Computed values

TiSiO4 [Cmmm]; DFT-PBEsol (remark: doubtful); static dielectric constant: 103.2 [lab value: Ti0.5Si0.5O2 (alloy): static permittivity = 23 (sol-gel film calcined at 600 C, 0.5 kHz to 13 MHz, approximate)]
CsLiO [Cmcm]; DFT-PBEsol; static dielectric constant: 10.3